Computed values

When polar orthorhombic Hf0.5Zr0.5O2 (space group 29) with cation-site Ga at 18.8% and compensating O vacancies on 4.69% of the O sublattice (cell relaxed to zero stress, single Hf13Zr13Ga6O61 SQS, lowest-energy polarization inversion path found with no imposed uniformity, 32 f.u.) is calculated with HSE06 on r2SCAN+rVV10 geometries, the calculated band gap (at the transition state) is 4.89 eV.
When the O interstitial (O_i) in zincblende GaP in F-43m (lowest-energy structure on the migration pathway) is calculated with r2SCAN (remark: not checked against measurements), the relaxation volume (charge 0) is 12.5 Å³.
We ran LC-ωPBE-D3(BJ)/SMD//B3LYP-D4 on the aqueous cleavage of the Ga-O bond of Ga(OH)2(H2O)-OZn(OH)(H2O)2 (a cluster model of an oxide of In, Ga, Zn or Sn, such as IGZO or ITO) by HF2⁻ (3 further explicit waters, etchant at 1 mol/L, a path on which the metal first binds the new group) (remark: this method missed its lab check; the change with temperature is unreliable; the metal has fewer neighbors than in many solids, so may react far more easily than its film; the metal may hold too few waters; ωB97M-V's barriers on metals are below measured ones; forms with a further bridge, which can be much lower, were left out) and found that its log10 of the Eyring rate per bond in s⁻¹ (80 °C, 1 mol/L of etchant) is 9.1.
We ran PBEsol on HSE06 geometries on a Tc substitutional (Tc_Si) in diamond cubic Si in Fd-3m (charge 0, spin 1/2, about D2d symmetry, nucleus: Si with 4 Si at 2.36 Å, 7.69 Å from the atom with the most spin, mean of 4 alike) (remark: another electronic state than HSE06's; not a gapped ground state in this method) and found that its net spin on the atom (in its Voronoi cell) is 0.005 electrons.
We ran r2SCAN+rVV10//rev-vdW-DF2 on CoSi(100) slab with Co/Si termination carrying adsorbed Co(CH3CH(CH3)NCHCNCH(CH3)CH3) (remark: the same calculation in rev-vdW-DF2 missed its lab check; the energy of spin polarization is rev-vdW-DF2's; the slab's lower magnetic state isn't used) and found that its formation energy (against Co(s), CH4(g), NH3(g) and H2(g)) is 7.00 eV.
We ran r2SCAN on interstitial H in diamond-cubic Ge in Fd-3m (at the measured lattice, charge -1) (remark: such values missed their lab check; one k-point can split like atoms by about 0.3 eV) and found that its initial-state Ge 2p binding-energy shift from the perfect crystal (one atom 1.7 Å from the defect's centre) is -0.64 eV, its initial-state Ge 2p binding-energy shift from the perfect crystal (mean over 3 atoms 2.6 Å from the defect's centre) is -0.26 eV, its initial-state Ge 2p binding-energy shift from the perfect crystal (mean over 3 atoms 2.8 Å from the defect's centre) is -0.39 eV, its initial-state Ge 2p binding-energy shift from the perfect crystal (mean over 3 atoms 3.0 Å from the defect's centre) is -0.17 eV, its initial-state Ge 2p binding-energy shift from the perfect crystal (one atom 4.4 Å from the defect's centre) is -0.63 eV and its initial-state Ge 2p binding-energy shift from the perfect crystal (mean over 4 atoms 4.6 Å from the defect's centre) is -0.19 eV.
We ran HSE06 ΔSCF on an N atom (bonded to 4 Ga at 1.94 to 2.05 Å; 2.0 Å from the defect's centre; 1.2 Å into the GaN from the interface at the Ga face (0001) of GaN) at a Ga dangling bond (backed by three N) (charge 0; spin moment 1 μB; 0.6 Å into the GaN from the interface at the Ga face (0001) of GaN) in a stack of GaN/SiO2 heterostructure formed on the polar surfaces of GaN (remark: atoms' shifts narrowly missed their lab check; one small model of the interface; the mean of any spin-split line) and found that its core-level N 1s binding-energy shift (relative to the mean line inside the GaN without the defect) is 0.10 eV.
When the decomposition of surface-bound CH3 to surface-bound CH2 and hydrogen adatom on Mo(321) is calculated with RPBE//rev-vdW-DF2 (remark: not checked against measurements), the reaction energy (each species adsorbed separately) is 0.04 eV.